Computed values

Task: estimate the RPBE result for Zn diffusion along the Σ9 (221)[11̄0] STGB in fcc Cu (remark: the same calculation in r2SCAN missed its lab check).
Answer: migration energy of the substitutional zinc–copper vacancy complex along [11̄0] 0.39 eV, migration energy of the substitutional zinc–copper vacancy complex along [114̄] 0.42 eV, migration activation energy E_m of interstitial(cy) Zn parallel to [11̄0] 0.31 eV and migration activation energy E_m of interstitial(cy) Zn parallel to [114̄] 0.44 eV